First-principles data

Within rev-vdW-DF2, the reaction Ti(HI)(NH)I* → Ti(NH)I* + HI* on N/Ti-terminated TiN(100) (remark: this method puts whole depositions too far uphill) is found to have a reaction energy E_rxn, non-interacting separate adsorbates of 0.29 eV.

Within r2SCAN on r2SCAN+rVV10 geometries, Mo-site-doped 2H-MoSe2 (P63/mmc) with an atomic ratio Ta/(Mo + Ta) of 3.12% (5.0×10²⁰ cm⁻³) (bulk layered crystal, periodic array of neutral dopants, at the undoped r2SCAN+rVV10 lattice, no spin-orbit coupling) (remark: not checked against measurements) is found to have a VBM shift upon doping, with host-core alignment of 0.052 eV, a VBM spectral weight of 96 %, a VBM weight on Ta of 2.5 %, a doping-induced conduction band edge shift (aligned at the host cores) of 0.027 eV, a Bloch character retained by the conduction band edge of 98 % and a Ta character at the bottom of the conduction band of 0.5 %.

HfBr3 on the mixed hafnium/nitrogen-terminated HfN (100) surface was studied in r2SCAN+rVV10//rev-vdW-DF2 (remark: the same calculation in rev-vdW-DF2 missed its lab check), where its chemisorption or physisorption energy (negative if bound) equals -4.75 eV and its energy of formation from Hf(s), HBr(g) and H2(g) equals -7.58 eV.

the aqueous conversion of [CoCl3(OH)(H2O)2]⁻ (octahedral, singlet) to [CoCl3(OH)(H2O)]⁻ (trigonal bipyramidal, quintet) (balanced by liquid water) was studied in PBE0-D3(BJ)/SMD//B3LYP-D4 with no outer waters (remark: not checked against measurements; a closed shell was kept, though an open one is lower), where its standard-state Gibbs free energy change (25 °C) equals -69.3 kJ/mol.

the reaction Ru(EtCp)* → Ru(cyclo[C(CH2CH3)CCHCHCH])* + H* on Ru(10-15) was studied in RPBE//rev-vdW-DF2 (remark: this method puts whole depositions too far uphill), where its reaction energy E_rxn, non-interacting separate adsorbates equals 0.36 eV.

The reaction In* + 3 F* + 3 SiH4(g) → In vacancy + InH3(g) + 3 SiH3F(g) at a top In atom (originally bonded to 6 F) on InF3(01-12) (1.17 nm² cell) was studied in r2SCAN+rVV10 (remark: this method missed its lab check on which materials etch), where its energy of the overall reaction per atom removed equals 2.93 eV.

CHC/Al3Sc(111), Al/Sc-terminated surface (1.16 nm² cell) was studied in optB88-vdW//rev-vdW-DF2 (remark: not checked against measurements; the surface itself rearranges; lies above a mixture of thinner and denser layers in rev-vdW-DF2), where its average formation energy per adsorbate with respect to CH4 and H2 gases, 5.2 adsorbates/nm² equals 3.01 eV and its average formation energy per adsorbate with respect to CH4 and H2 gases, 8.6 adsorbates/nm² equals 3.37 eV.

Within ωB97X-D3(BJ), gaseous CaH2 (name: calcium dihydride) is found to have a charge on the Ca atom from Hirshfeld population analysis (HPA) of 0.69 e and a q_Hirshfeld per H atom of -0.34 e.

Within r2SCAN+SOC, LiRh2Si2 (P4/mbm) (r2SCAN structure) is found to have a product of bulk resistivity and electron mean free path for current along a, with constant mean free path of 20.5 ×10⁻¹⁶ Ω m², a (ρ₀λ)_c, constant mean free path of 17.2 ×10⁻¹⁶ Ω m² and a resistivity × mean free path (constant MFP, based on direction-averaged conductivity) of 19.3 ×10⁻¹⁶ Ω m².

The reaction GeH3* + H* → GeH2* + H2(g) (elimination from an adsorbed fragment; the group's H leaves with the other site's H) at neighbouring atoms of two dimers in one row (Ge-GeH3 and Ge-H) on otherwise H-covered Ge(001)-2×1 (2.56 nm² cell) was studied in r2SCAN+rVV10 (remark: not checked against measurements; no saddle was found), where its forward activation energy equals 2.22 eV.

Within DD-PBE0 + transition-state theory with r2SCAN prefactors, interstitial H in amorphous InGaZnO4 (168-atom sample no. 3) (remark: a learned potential made the glass; the activation energy is too high, to judge by measurements) is found to have a log10 diffusion coefficient (cm²/s) of the defect with charge +1 at T = 100 °C of -22.8, a log10 diffusion coefficient (cm²/s) of the defect with charge +1 at T = 200 °C of -18.3, a log10 diffusion coefficient (cm²/s) of the defect with charge +1 at T = 300 °C of -15.3 and a log10 diffusion coefficient (cm²/s) of the defect with charge +1 at T = 400 °C of -13.3.

gaseous Rh(C5Me5)(CO)2 (name: dicarbonyl(pentamethylcyclopentadienyl)rhodium) was studied in ωB97M-V//ωB97X-D3(BJ), where its energy change of the cation on relaxation from the neutral geometry equals -0.26 eV.

A W atom occupying a Hf lattice site in monoclinic hafnium dioxide (P21/c) (charge 0, spin 1, about C1 symmetry, nucleus: O with 1 W at 2.13 Å and 3 Hf at 2.14 to 2.25 Å, 2.13 Å from the atom with the most spin) was studied in HSE06, where its ¹⁷O A-tensor eigenvalue of smallest magnitude equals 0.41 MHz, its ¹⁷O principal hyperfine coupling constant (middle by magnitude) equals 4.23 MHz, its ¹⁷O principal hyperfine coupling constant (largest in magnitude) equals -5.53 MHz and its core-polarisation term of the isotropic ¹⁷O HFCC equals 1.30 MHz.

Within ωB97M(2)//PBE0-D3(BJ), the gas-phase reaction GeH3F → GeH2 + HF (remark: not checked against measurements) is found to have a ΔH_rxn at 298 K of 204.9 kJ/mol.

Within transition-state theory on rev-vdW-DF2//r2SCAN+rVV10, the reaction [C6H5S]* + HfCp(NMe2)3 → NMe2* + [C6H5S]Hf(C5H5)(NMe2)2 (HfCp(NMe2)3 = (cyclopentadienyl)tris(dimethylamido)hafnium) at a full inhibitor layer of benzenethiol (bound by PhSH → C6H5S* + ½ H2; 5.4 per nm²), less one molecule per cell, on bare Cu(111) (1.48 nm² cell, gas at 10 Pa) (remark: not checked against measurements; a higher saddle may lie on the way; a surface atom is drawn up, over an unknown barrier; an inhibitor lifts off the surface, over an unknown barrier; from a constrained structure, not a true saddle; with estimated vibrations) is found to have an Arrhenius activation energy of the reaction from the adsorbed state at 250 °C of 1.89 eV, a log10 k_fwd (k_fwd in s⁻¹, adsorbed reactant) at 250 °C of -5.5, a log10 of the rate constant of the reverse reaction in s⁻¹ at 250 °C of 12.0 and a log10 γ (γ = reaction probability per collision) at 250 °C of -25.0.

Within ωB97M-V/C-PCM//B3LYP-D4, Si–N bond cleavage by aqueous NH2O⁻ in the silicon nitride cluster model Si(NH2)2F-NHSiH3 (3 further explicit waters, etchant at 1 mol/L, associative path) (remark: this method missed its lab check; probably overstates the barrier, as another protonated group would leave first; ωB97M-V's Si-N barriers are far below those from measured etch rates) is found to have a maximum Gibbs energy rise from the reactants or any on- or off-path minimum to a later transition state at 25 °C of 57.0 kJ/mol and a log10(k_Eyring/s⁻¹) per bond at 25 °C with 1 mol/L etchant of 2.8.

Within transition-state theory on r2SCAN+rVV10, MoCl5 adsorbed on a full inhibitor layer of butyl(dimethylamino)dimethylsilane (bound by SiMe2(nBu)(NMe2) → SiC8H20N* + ½ H2; 2.0 per nm²) on clean Mo(110) (1.54 nm² cell) (remark: not checked against measurements; the adsorbed precursor is ionized, so this holds only at about one per cell; with estimated vibrations) is found to have an Arrhenius activation energy of molecular desorption at 400 °C of 2.43 eV, a log10 of the desorption prefactor of the molecularly adsorbed species in s⁻¹ at 400 °C of 16.8, a log10 k_des (k_des in s⁻¹) for desorption of the intact molecule at 250 °C of -6.6, a log10 k_des (k_des in s⁻¹) for desorption of the intact molecule at 400 °C of -1.4 and a log10 k_des (k_des in s⁻¹) for desorption of the intact molecule at 550 °C of 1.9.

a bilayer of α-In2Se3-type Ga2S3 (fourfold side down) in AbBcA BaAcB stacking (sites lettered from the bottom, anions in capitals) was studied in optB86b-vdW (remark: not checked against measurements), where its valence-band maximum (VBM) vs. vacuum above the slab equals -6.928 eV and its EC − E_vac,top equals -6.549 eV.

Within ωB97M-V//ωB97X-D3(BJ), the gas-phase DEA reaction CFClBr + e⁻ → CClBr⁻ + F (remark: not checked against measurements) is found to have a thermochemical threshold at 0 K of 2.48 eV.

Al in an interstitial position in Ta5N6 (P63/mcm) was studied in r²SCAN, where its QTAIM atomic charge q(Al) equals 2.52 e, its magnetic moment on the Al atom equals 0.0 Bohr magnetons, its Ω_rel equals 2.7 Å3 and its d_min(Al-N) equals 2.04 angstrom.

Within r2SCAN+rVV10//rev-vdW-DF2, CH3CH on the mixed aluminum/rhodium-terminated RhAl (110) surface (remark: the same calculation in rev-vdW-DF2 missed its lab check) is found to have a formation energy ΔEf with respect to gaseous CH4 and H2 of 2.00 eV.

the gas-phase dissociative electron attachment e⁻ + 1,3-C4F6 → C2F3⁻ + C2F3 (parent molecule: hexafluoro-1,3-butadiene) was studied in PBE0-D3(BJ)//ωB97X-D3(BJ) (remark: not checked against measurements), where its thermochemical threshold at 0 K equals 3.20 eV.

Within transition-state theory on optB88-vdW//r2SCAN+rVV10 (no better than guessing on published processes), the initial uptake of tricarbonyl(trimethylenemethane)ruthenium after the inhibitor trimethoxy(propyl)silane (100 Pa; a full layer wherever it stays) on Ru(0001) (clean) vs. a-HfO2 (6.7 OH nm⁻²) (precursor at 10 Pa) (remark: r2SCAN+rVV10 missed its lab check on sticking probabilities; first steps on ideal surfaces, not a film's selectivity; one patch of a glass that a learned potential made; this approach missed its lab check on selectivity; uptake on Ru(0001) may be too high) is found to have a log10(R_Ru(0001)/R_HfO2) for uptake at 150 °C of 10.2.

Within r²SCAN, H at the Σ11 (113) symmetric tilt boundary about [1-10] in fcc Ir (1.17 solute atoms per nm²) (remark: this method missed its lab check) is found to have an impurity segregation energy at its preferred segregation site, relative to its preferred site in bulk iridium (negative if bound) of -0.43 eV.

Mg-doped GaN (P63mc, 6.25% of Ga sites substituted, 2.7×10²¹ cm⁻³) (periodic array of neutral dopants, at the undoped r2SCAN lattice, no spin-orbit coupling) was studied in LAK on r2SCAN geometries (remark: the same calculation in HSE06 missed its lab check), where its theoretical dopant-induced band-gap change ΔEg between host-derived band edges equals 0.077 eV.

A C atom (in a molecule with no bond to the surface; bonded to 3 H and Si; one of 3 alike) of intact adsorbed SiMe3(NMe2) on α-cristobalite SiO2(101) with 4.9 single silanols per nm² (coverage 0.61 per nm²) was studied in PBEsol ΔSCF on r2SCAN+rVV10 geometries (remark: its lab check passed, but had no case like this), where its C 1s BE (vs. E_vac of the adsorbate-free surface, one-point calibration to experiment) equals 289.68 eV.

Within LDA, (Ca, O)-codoped AlN in the layered hexagonal structure (buckling fixed at zero, 4.17% cation and 4.17% anion substitution, respectively) (stress-free, one quasi-random Al46Ca2N46O2 cell) (remark: not checked against measurements) is found to have an energy relative to the wurtzite phase of 173.1 meV per formula unit.

Within CCSD(T)//PBE0-D3(BJ), the gas-phase reaction SiMe3(NHSiMe3) + NH3 → SiMe3(NH2) + SiMe3(NH2) (remark: not checked against measurements; the barrier from the reactants' complex may be much higher) is found to have an apparent enthalpy barrier of the single step at 298 K, relative to infinitely separated reactants of 165.7 kJ/mol.

Within r²SCAN, a Zn atom (bonded to 4 O at 1.91 to 2.02 Å) (the higher in coupling of 2 such) in a-InZnO (In:Zn = 1:2) (defect-free, quenched sample 1) (remark: such values missed their lab check; a learned potential made the glass) is found to have a C_Q (e²qQ/h) of ⁶⁷Zn of 30.5 MHz and an EFG asymmetry parameter η of 0.53.

Within r2SCAN+rVV10, benzotriazole adsorbed on Si0.5Ge0.5(100)-(2×1), with one H on each dimer atom (coverage 0.82 per nm², intact) (remark: one random arrangement of the alloy) is found to have a slab deformation energy of 0.01 eV, an E(adsorbate in adsorbed geometry) − E(relaxed free adsorbate) of 0.00 eV, an interaction energy of the deformed adsorbate and surface of -0.42 eV and a non-local dispersion part of the adsorption energy of -0.30 eV.

Within r2SCAN-D4//ωB97X-D3(BJ), the gas-phase dissociative electron attachment e⁻ + RuCpH → RuH + Cp⁻ (remark: not checked against measurements) is found to have a thermochemical threshold at 0 K of 1.97 eV.

crystalline Hf(C5H5)2Cl2 (molecular crystal, space group P-1, 4 formula units per primitive cell, hypothetical packing copied from the Zr analogue) was studied in rev-vdW-DF2 (remark: this method missed its lab check on differences between like compounds; this functional's sublimation energies depend on the pseudopotentials), where its E_sub (no ZPE or thermal corrections) equals 113.6 kJ/mol, its solid-to-gas enthalpy change at 298 K equals 108.4 kJ/mol, its cohesive energy of the crystal relative to unrelaxed molecules equals 116.8 kJ/mol and its intramolecular energy change on going from the crystal conformation to the relaxed gas-phase conformation equals -3.2 kJ/mol.